Within r2SCAN ΔSCF on r2SCAN+rVV10 geometries, an N atom (in a molecule with no bond to the surface; bonded to 2 C and Zr; one of 4 alike) of intact adsorbed Zr(NEtMe)4 on amorphous SiO$_2$ bearing 4.1 silicon-bound CH$_3$ groups per square nanometer (surface coverage 0.69 nm⁻²) (remark: its lab check passed, but had no case like this; one small patch, and a learned potential made the glass) is found to have a N 1s core-electron binding energy (CEBE) from the adsorbate-free substrate's vacuum level on a scale anchored to one measured line of 401.80 eV.

An N atom (bonded to 2 C and Si, and to Ga of the surface; one of 2 alike) of intact adsorbed SiH(NMe2)3 on clean amorphous InGaZnO$_4$ (surface coverage 0.86 nm⁻²) was studied in HSE06 ΔSCF on r2SCAN+rVV10 geometries (remark: its lab check passed, but had no case like this; one small patch, and a learned potential made the glass; at best metastable, as a reacted form is lower; a bond of the surface opens), where its N 1s core-electron binding energy (CEBE) from the adsorbate-free substrate's vacuum level on a scale anchored to one measured line equals 405.17 eV.

An N atom (bonded to 2 N, and to Si of the surface) of intact adsorbed benzotriazole on bare (010) surface of NiSi (space group Pnma, b < a and b < c) (surface coverage 0.89 nm⁻²) was studied in PBEsol ΔSCF on r2SCAN+rVV10 geometries (remark: its lab check passed, but had no case like this; the thin slab distorts; the surface is metastable, as it has a lower form), where its N 1s binding energy (referenced to the Fermi level, calibrated to one measured line) equals 399.64 eV.

Within HSE06 ΔSCF on r2SCAN+rVV10 geometries, a surface N atom (bonded to 2 Si, and to In of the adsorbate; 0.2 Å below the adsorbate-free surface's top heavy atom) beside intact adsorbed InMe3 on clean β-Si$_3$N$_4$(0001) slab (surface coverage 0.67 nm⁻²) (remark: its lab check passed, but had no case like this; the surface is metastable, as it has a lower form; partly dissociated, with a bond stretched by over 18%; at best metastable, as a reacted form is lower) is found to have a N 1s core-electron binding energy (CEBE) from the adsorbate-free substrate's vacuum level on a scale anchored to one measured line of 402.87 eV and a XPS chemical shift of N 1s from the substrate component of 0.22 eV.

An N atom (bonded to 2 Si and In) of gaseous (bis(trimethylsilyl)amido)diethylindium (InEt2(hmds)) (free molecule) was studied in r2SCAN ΔSCF on r2SCAN+rVV10 geometries (remark: its lab check passed, but lacked some of these elements), where its N 1s ionization potential (IP, relative to vacuum, aligned to one experimental line) equals 401.53 eV, its N 1s chemical shift referenced to the nitrogen atom bonded to 3 H in the free NH$_3$ molecule equals -3.99 eV, its N 1s initial-state shift vs. N bound to 3 H in NH$_3$(g) equals -1.38 eV and its screening contribution to the N 1s binding energy shift with respect to N bound to 3 H atoms in gaseous NH$_3$ equals -2.61 eV.

Within RPBE ΔSCF on r2SCAN+rVV10 geometries, an N atom (bonded to 2 C and Sn, and to Mo of the surface; one of 2 alike) of intact adsorbed Sn(NMe2)4 on O(2×1)/Mo(110) with threefold-hollow adsorption at θ_O = 0.5 (surface coverage 0.89 nm⁻²) (remark: its lab check passed, but had no case like this) is found to have a N 1s binding energy (referenced to the Fermi level, calibrated to one measured line) of 398.46 eV.

Within r2SCAN ΔSCF on r2SCAN+rVV10 geometries, an N atom (in C6H19N2Si, which has no bond to the surface; bonded to H, 2 C and Si; donating an H bond to O) of reacted SiMe2(NMe2)2 (turned into C6H19N2Si (with H from the slab, with no bond to the surface)) on (001)-oriented anatase TiO$_2$ after surface hydroxylation (4.7 × 10¹⁴ terminal OH groups/cm²) (surface coverage 0.78 nm⁻²) (remark: its lab check passed, but had no case like this; the real surface's full reconstruction is left out; other products may be lower) is found to have a N 1s core-electron binding energy (CEBE) from the adsorbate-free substrate's vacuum level on a scale anchored to one measured line of 406.32 eV.

A surface N atom (bonded to 4 Ga; 2.7 Å below the surface's top heavy atom; one of 6 alike) of (NH$_2$ + H)/GaN(10$\bar{1}$0) (one Ga-NH$_2$ bond per top Ga, one N-H bond per top N) was studied in PBEsol ΔSCF on r2SCAN+rVV10 geometries (remark: its lab check passed, but had no case like this), where its N 1s ionization potential (IP, relative to vacuum, aligned to one experimental line) equals 401.30 eV and its XPS chemical shift of N 1s from the substrate component equals 0.06 eV.

Within PBEsol ΔSCF on r2SCAN+rVV10 geometries, a surface N atom (bonded to 2 H and Al, and to Al of the adsorbate; donating 2 H bonds to N; level with the adsorbate-free surface's top heavy atom) beside the adsorbed product of the step N-AlMe(OiPr)* + NH3 → N-Al(NH2)(OiPr)* + CH4 (earlier: AlMe2(OiPr) monomer binds at N-H and loses Me as CH4) on (NH$_2$ + H)/AlN(10$\bar{1}$0) (one Al-NH$_2$ bond per top Al, one N-H bond per top N) (surface coverage 1.08 nm⁻²) (remark: its lab check passed, but had no case like this; the product may have lower forms) is found to have a N 1s core-electron binding energy (CEBE) from the adsorbate-free substrate's vacuum level on a scale anchored to one measured line of 402.64 eV and a XPS chemical shift of N 1s from the substrate component of 1.70 eV.

An N atom (in C8H25MoN4; bonded to 2 C and Mo; N-C 1.45 Å, N-Mo 2.02 Å) of reacted Mo(NMe2)4 (turned into C8H25MoN4 (with H from the slab, on Ru)) on H/Ru(0001) (1 ML, fcc hollow) (surface coverage 0.99 nm⁻²) was studied in PBEsol ΔSCF on r2SCAN+rVV10 geometries (remark: its lab check passed, but had no case like this; other products may be lower), where its N 1s binding energy (referenced to the Fermi level, calibrated to one measured line) equals 397.81 eV.

Within HSE06 ΔSCF on r2SCAN+rVV10 geometries, an N atom (bonded to 2 C and Hf, and to Hf of the surface) of intact adsorbed HfCp(NMe2)3 on OH-terminated amorphous HfO$_2$ (6.7 OH nm⁻²) (surface coverage 0.84 nm⁻²) (remark: its lab check passed, but had no case like this; one small patch, and a learned potential made the glass; at best metastable, as a reacted form is lower; a bond of the surface opens) is found to have a N 1s core-electron binding energy (CEBE) from the adsorbate-free substrate's vacuum level on a scale anchored to one measured line of 402.86 eV.

Within r2SCAN ΔSCF on r2SCAN+rVV10 geometries, a surface N atom (bonded to 2 H and Si, and to Mo of the adsorbate; 0.1 Å below the adsorbate-free surface's top heavy atom; N-Si 1.77 Å, N-adsorbate Mo 2.59 Å) beside intact adsorbed MoO2Cl2 on Si(100)-(2×1) with one NH$_2$ and one H coadsorbed on each dimer in a non-alternating arrangement along the row (surface coverage 0.85 nm⁻²) (remark: its lab check passed, but had no case like this; at best metastable, as a reacted form is lower) is found to have a N 1s core-electron binding energy (CEBE) from the adsorbate-free substrate's vacuum level on a scale anchored to one measured line of 402.54 eV.